| crystal | system | functional | remark | result |
|---|---|---|---|---|
| freestanding ZrO2 membrane with (101) faces and 8 cation layers, derived from the polar oIII polymorph (Pca2_1) | polar axis: c, adsorbed H2O: 3 per face, cell area: 37 Å² | r²SCAN+rVV10 | not checked against measurements; includes the effect of the field from its faces' net charge; it may have no barrier to the lower form; only metastable | surface excess energy per unit area relative to the parent crystal and gaseous H2O at 0 K, averaged over both sides 0.056 J m⁻²; E_rel w.r.t. monoclinic P21/c bulk and H2O(g) at 0 K 51.0 meV per cation; E_rel with respect to the lowest minimum located for this film 88 meV per cation |
| freestanding Hf0.5Zr0.5O2 membrane with (101) faces and 8 cation layers, derived from the polar oIII polymorph (Pca2_1) | polar c axis, layer-by-layer Hf/Zr ordering, 1 adsorbed NH3 per face per 37 Å² surface unit cell | r²SCAN+rVV10 | not checked against measurements; includes the effect of the field from its faces' net charge; it may have no barrier to the lower form; only metastable | surface excess energy per unit area relative to the parent crystal and gaseous NH3 at 0 K, averaged over both sides 1.444 J m⁻²; E_rel w.r.t. monoclinic P21/c bulk and NH3(g) at 0 K 453.3 meV per cation; E_rel with respect to the lowest minimum located for this film 25 meV per cation |